r²SCAN+rVV10 predicts that the band of the Si-O stretch of O bonded to Si and Zr (mixed with the Zr-O stretch of O bonded to Si and Zr; one mode per cell) at the reacting site after the step Zr-O-H* + HfCl4 → Zr-O-HfCl3* + HCl (earlier: ZrCl4 binds at O-H and loses Cl as HCl, then H2O replaces the grafted group's Cl with OH, releasing HCl (three times)) on (101)-oriented alpha-cristobalite SiO<sub>2</sub> with 4.9 Q3 Si-OH surface sites per nm² (1.6 nm² cell) (remark: the product may have lower forms) has a mean bond distance of the stretching bonds of 1.620 angstrom, an interatomic force constant along the bond axis, from the Cartesian Hessian of 24.1 eV/Å² and a contribution of the assigned motion to the band of 62 %.